CsCl-type NdZn(110)/cubic InP(110) interface
functional: r2SCAN+rVV10
shortest nearest-neighbour distance across the interface: 2.72 angstrom
interface dipole potential: -0.87 eV

P63/mmc Ta3AlC2(0001) on Pna21 LiB3O5(100)
functional: r2SCAN+rVV10
shortest nearest-neighbour distance across the interface: 2.17 angstrom
interface dipole potential: 0.82 eV